DFT results

Calculations on vacancy-mediated migration of cobalt in Al2Pt (Fm-3m) (occupying the Al lattice site, associated with a missing Al atom) with r2SCAN meta-GGA (remark: this method missed its lab check) yield an extrinsic diffusion activation energy (fixed vacancy concentration) of 0.87 eV. With RPBE on r2SCAN geometries, we obtain for vacancy-mediated migration of bismuth in WSi2 (I4/mmm) (occupying the Si lattice site, associated with a missing Si atom) (remark: the same calculation in r2SCAN missed its lab check; may not be converged with the cell's size) an extrinsic diffusion activation energy (fixed vacancy concentration) of -0.14 eV. With r2SCAN meta-GGA, we obtain for vacancy-mediated migration of silicon in AlOs (Pm-3m) (starting from Si_Os + V_Os, lowest-energy pair with Si moved to the Al site) (remark: this method missed its lab check; an upper bound) an extrinsic diffusion activation energy (fixed vacancy concentration) of 1.47 eV. Calculations on vacancy-mediated migration of indium in TiN (Fm-3m) (occupying the N lattice site, associated with a missing N atom) with PBEsol on r2SCAN geometries (remark: the same calculation in r2SCAN missed its lab check; an upper bound) yield an extrinsic diffusion activation energy (fixed vacancy concentration) of 3.01 eV. Calculations on vacancy-mediated migration of rhodium in ZrN (Fm-3m) (occupying the N lattice site, associated with a missing N atom) with optB86b-vdW on r2SCAN geometries (remark: the same calculation in r2SCAN missed its lab check) yield an extrinsic diffusion activation energy (fixed vacancy concentration) of 3.30 eV. Calculations on K migration by the vacancy mechanism in Mo3Al (Pm-3n) (on Mo's site, paired with a vacancy of Mo) with PBEsol on r2SCAN geometries (remark: the same calculation in r2SCAN missed its lab check) yield an extrinsic diffusion activation energy (fixed vacancy concentration) of 2.19 eV. With RPBE on r2SCAN geometries, we obtain for vacancy-mediated migration of iron in AlV2C (P63/mmc) (occupying the Al lattice site, associated with a missing Al atom) (remark: the same calculation in r2SCAN missed its lab check) an extrinsic diffusion activation energy (fixed vacancy concentration) of 0.94 eV. Calculations on vacancy-mediated migration of niobium in Ni3Si (Pm-3m) (occupying the Ni lattice site, associated with a missing Ni atom) with PBEsol on r2SCAN geometries (remark: the same calculation in r2SCAN missed its lab check; an upper bound) yield an extrinsic diffusion activation energy (fixed vacancy concentration) of 0.70 eV. With PBEsol on r2SCAN geometries, we obtain for vacancy-mediated migration of iron in Al3Nb (I4/mmm) (occupying the Al lattice site, associated with a missing Al atom) (remark: the same calculation in r2SCAN missed its lab check) an extrinsic diffusion activation energy (fixed vacancy concentration) of 1.13 eV. Calculations on Os migration by the vacancy mechanism in NbSi2 (P6222) (on Nb's site, paired with a vacancy of Nb) with r2SCAN meta-GGA (remark: this method missed its lab check; an upper bound) yield an extrinsic diffusion activation energy (fixed vacancy concentration) of 4.82 eV. Calculations on vacancy-mediated migration of bismuth in AlRh (Pm-3m) (occupying the Al lattice site, associated with a missing Al atom) with r2SCAN meta-GGA (remark: this method missed its lab check; an upper bound) yield an extrinsic diffusion activation energy (fixed vacancy concentration) of 1.43 eV. Calculations on vacancy-mediated migration of bismuth in IrO2 (P42/mnm) (occupying the Ir lattice site, associated with a missing Ir atom) with PBEsol on r2SCAN geometries (remark: the same calculation in r2SCAN missed its lab check) yield an extrinsic diffusion activation energy (fixed vacancy concentration) of 4.19 eV. With RPBE on r2SCAN geometries, we obtain for vacancy-mediated migration of antimony in Mo2C (Pbcn) (substituting for Mo, with an Mo vacancy partner, cell setting a < c < b) (remark: the same calculation in r2SCAN missed its lab check) an extrinsic diffusion activation energy (fixed vacancy concentration) of 2.00 eV. With optB86b-vdW on r2SCAN geometries, we obtain for Hf migration by the vacancy mechanism in AuAl2 (Fm-3m) (on Al's site, paired with a vacancy of Al) (remark: the same calculation in r2SCAN missed its lab check) an extrinsic diffusion activation energy (fixed vacancy concentration) of 0.82 eV. With r2SCAN meta-GGA, we obtain for vacancy-mediated migration of copper in Al3Ni2 (P-3m1) (occupying the Al lattice site, associated with a missing Al atom) (remark: this method missed its lab check) an extrinsic diffusion activation energy (fixed vacancy concentration) of 1.05 eV. Calculations on vacancy-mediated migration of beryllium in Ti2CN (I41/amd) (ordered-alloy cell, substitutional defect at Ti as a complex with a Ti monovacancy) with r2SCAN meta-GGA (remark: this method missed its lab check) yield an extrinsic diffusion activation energy (fixed vacancy concentration) of 3.40 eV. With RPBE on r2SCAN geometries, we obtain for vacancy-mediated migration of gallium in TiC (Fm-3m) (occupying the C lattice site, associated with a missing C atom) (remark: the same calculation in r2SCAN missed its lab check) an extrinsic diffusion activation energy (fixed vacancy concentration) of 2.35 eV. With RPBE on r2SCAN geometries, we obtain for vacancy-mediated migration of iridium in ZrC (Fm-3m) (occupying the Zr lattice site, associated with a missing Zr atom) (remark: the same calculation in r2SCAN missed its lab check; a lower path may be missing) an extrinsic diffusion activation energy (fixed vacancy concentration) of 2.83 eV. With optB86b-vdW on r2SCAN geometries, we obtain for Bi migration by the vacancy mechanism in RuAl (Pm-3m) (on Ru's site, paired with a vacancy of Ru) (remark: the same calculation in r2SCAN missed its lab check; may not be converged with the cell's size; an upper bound) an extrinsic diffusion activation energy (fixed vacancy concentration) of 2.09 eV. With optB86b-vdW on r2SCAN geometries, we obtain for vacancy-mediated migration of germanium in AlTi2C (P63/mmc) (occupying the Al lattice site, associated with a missing Al atom) (remark: the same calculation in r2SCAN missed its lab check) an extrinsic diffusion activation energy (fixed vacancy concentration) of 0.72 eV. With RPBE on r2SCAN geometries, we obtain for Sn migration by the vacancy mechanism in ZrSi2 (Cmcm) (on Si's site, paired with a vacancy of Si, axes c < a < b) (remark: the same calculation in r2SCAN missed its lab check) an extrinsic diffusion activation energy (fixed vacancy concentration) of 0.87 eV. Calculations on vacancy-mediated migration of lanthanum in AlTa2C (P63/mmc) (occupying the Al lattice site, associated with a missing Al atom) with optB86b-vdW on r2SCAN geometries (remark: the same calculation in r2SCAN missed its lab check; an upper bound) yield an extrinsic diffusion activation energy (fixed vacancy concentration) of 0.19 eV. Calculations on vacancy-mediated migration of iron in VN (P-6m2) (occupying the V lattice site, associated with a missing V atom) with optB86b-vdW on r2SCAN geometries (remark: the same calculation in r2SCAN missed its lab check) yield an extrinsic diffusion activation energy (fixed vacancy concentration) of 2.29 eV. With r2SCAN meta-GGA, we obtain for vacancy-mediated migration of platinum in Al3Ru2 (I4/mmm) (starting from Pt_Al + V_Al, lowest-energy pair with Pt moved to the Ru site) (remark: this method missed its lab check; an upper bound) an extrinsic diffusion activation energy (fixed vacancy concentration) of 0.76 eV.